Computed values

crystal & space group & case & functional & remark & result \\
\hline
tetragonal Ag2ZnSiTe4 & I-4 & self-trapped hole & r²SCAN+rVV10 & no self-trapped carrier was found & trapping energy 0.00 eV \\
tetragonal La4Si2O7Se3 & I41/amd & self-trapped electron & DFT-r2SCAN & no self-trapped carrier was found & trapping energy 0.00 eV \\
rhombohedral K3Au3Sb2 & R-3m & self-trapped hole & r²SCAN+rVV10 & no self-trapped carrier was found & trapping energy 0.00 eV \\
orthorhombic KCu2NbSe4 & Ama2 & self-trapped electron & r²SCAN+rVV10 & no self-trapped carrier was found & trapping energy 0.00 eV \\
rhombohedral PtO2N2 & R-3m & self-trapped electron & r²SCAN+rVV10 & - & trapping energy 0.30 eV; level below conduction band 1.11 eV; distortion energy 0.81 eV; hopping barrier 0.24 eV \\
Na2CaZrSi2O7F2 & P21/c & self-trapped hole & DFT-r2SCAN & - & trapping energy 1.36 eV; level above valence band 2.97 eV; distortion energy 1.61 eV; hopping barrier 0.61 eV \\
orthorhombic Ca5Sn2As6 & Pbam & self-trapped electron & r²SCAN+rVV10 & no self-trapped carrier was found & trapping energy 0.00 eV \\
orthorhombic Rb2ZnH4 & Pnma & self-trapped hole & DFT-r2SCAN & - & trapping energy 0.81 eV; level above valence band 2.06 eV; distortion energy 1.25 eV; hopping barrier 0.38 eV \\
triclinic C22H8F8 & P-1 & self-trapped hole & r²SCAN+rVV10 & - & trapping energy 0.18 eV; level above valence band 0.38 eV; distortion energy 0.20 eV \\
Al4(P2S6)3 & C2 & self-trapped electron & r²SCAN+rVV10 & - & trapping energy 0.44 eV; level below conduction band 1.44 eV; distortion energy 1.00 eV; hopping barrier 0.40 eV \\
kesterite Cu2ZnGeS4 & I-4 & self-trapped electron & DFT-r2SCAN & no self-trapped carrier was found & trapping energy 0.00 eV \\
alpha-Ga2O3 & R-3c & self-trapped electron & DFT-r2SCAN & no self-trapped carrier was found & trapping energy 0.00 eV \\